DFT results

HSE run on 10H-zinc sulfide, -2.4% biaxial strain in (0001), no Poisson relaxation finished: theoretical smallest direct gap = 3.571 eV; vs experimental value: unstrained ZnS (sphalerite, F-43m): band gap 3.54 eV (298 K)
DSH run on BaZrAsPO₈ in Cm, -2.4% biaxial strain in (001), no Poisson relaxation finished: theoretical smallest direct gap = 8.323 eV
M05-2X run on BaSrSn in F-43m finished: theoretical smallest direct gap = 2.438 eV
HSE run on diamond (carbon) finished: theoretical smallest direct gap = 7.031 eV; vs experimental value: smallest direct gap 7.12 eV (diamond, onset of direct absorption, natural diamond, optical absorption)
DD-PBE0 run on SrRuCdH₆ in Cm finished: theoretical smallest direct gap = 4.048 eV
rMGGAC run on Ba₂AuTlO₄ in P4/mmm finished: theoretical smallest direct gap = 1.046 eV
HISS run on Ca2As2O7 in C2/m, on the lattice of Ca2Ta2O7 finished: theoretical smallest direct gap = 6.037 eV
r²SCAN run on CaMo₂O₄ in I4₁/amd, +3.6% [100] uniaxial strain, lateral dimensions fixed finished: theoretical smallest direct gap = 0.894 eV